Simulation summary

olivine-type Ca2SiSe4, temperature: 300, mass of: Se, mass: 16.0 by Boltzmann equation in r2SCAN, with Se's mass set to 16 -> share of the lattice thermal conductivity that is tunnelling between modes at 300 K by the Boltzmann equation in r2SCAN, with one element's mass changed 6.61 %, share of the heat-carrying phonons' scattering that is by four-phonon collisions at 300 K by the Boltzmann equation in r2SCAN, with one element's mass changed 8.7 %, free path beyond which half of the heat is carried at 300 K by the Boltzmann equation in r2SCAN, with one element's mass changed 67.9 nm, lattice thermal conductivity along a at 300 K by the Boltzmann equation in r2SCAN, with one element's mass changed 2.51 W/(m K), lattice thermal conductivity along b at 300 K by the Boltzmann equation in r2SCAN, with one element's mass changed 3.88 W/(m K), lattice thermal conductivity along c at 300 K by the Boltzmann equation in r2SCAN, with one element's mass changed 4.69 W/(m K)